DFT results

formula  space group  system  functional  remark  isotropic ¹⁴N hyperfine coupling a [MHz]  axial ¹⁴N hyperfine coupling b (A∥ = a + 2b) [MHz]  quadrupole coupling eQVzz/h of ¹⁴N [MHz]  net spin on the atom (in its Voronoi cell) [electrons]
InGaZnO4  P2/m  N on O's site next to a vacancy of O, Ga and Zn ordered in rows, charge 0, spin 1/2, on the O site with 2 Ga and 2 Zn at a mean 1.99 Å and the O site with 2 Ga and 2 Zn at a mean 2.03 Å, about C1 symmetry, nucleus: N with 2 Ga at 1.86 to 1.92 Å and 2 Zn at 1.98 to 2.00 Å, part of the defect, 3.77 Å from the atom with the most spin  DD-PBE0 on HSE06 geometries  this charge is never the stable one  18.7  2.80  1.13  0.057